* Y3ScS4 (Pm-3m): DFT (r2SCAN) longitudinal speed of sound in a polycrystal 6.094 km/s, transverse speed of sound in a polycrystal 3.316 km/s, elastic Debye temperature 403.2 K
* NaLiLaYTe4 (P2/m): DFT (PBEsol) longitudinal speed of sound in a polycrystal 3.295 km/s, transverse speed of sound in a polycrystal 1.880 km/s, elastic Debye temperature 199.4 K
* Al2B2As3P (Pm, No. 6): PET-OMat-S (machine-learned potential) longitudinal speed of sound in a polycrystal 6.636 km/s, transverse speed of sound in a polycrystal 3.900 km/s, elastic Debye temperature 494.2 K
* ordered Sn0.25Ge0.375Si0.375 (Cm, No. 8): PET-OMat-S (machine-learned potential) longitudinal speed of sound in a polycrystal 4.970 km/s, transverse speed of sound in a polycrystal 2.954 km/s, elastic Debye temperature 332.1 K
* CoAu5 (Cmmm): DFT (PBEsol) (remark: not the ground state) longitudinal speed of sound in a polycrystal 3.394 km/s, transverse speed of sound in a polycrystal 1.209 km/s, elastic Debye temperature 162.0 K
* Ti4CN3 (Amm2, No. 38): DFT (PBEsol) longitudinal speed of sound in a polycrystal 9.088 km/s, transverse speed of sound in a polycrystal 4.922 km/s, elastic Debye temperature 765.0 K
* ordered PtTeSe0.5S0.5 (Pm, No. 6): DFT (PBEsol) (remark: doubtful: it relaxed to a cell whose proportions differ from the given one's by over 8%) longitudinal speed of sound in a polycrystal 3.546 km/s, transverse speed of sound in a polycrystal 2.026 km/s, elastic Debye temperature 242.4 K
* YK2O6Br (Fm-3m, No. 225): MACE-MPA-0 (machine-learned potential) longitudinal speed of sound in a polycrystal 6.614 km/s, transverse speed of sound in a polycrystal 3.785 km/s, elastic Debye temperature 523.4 K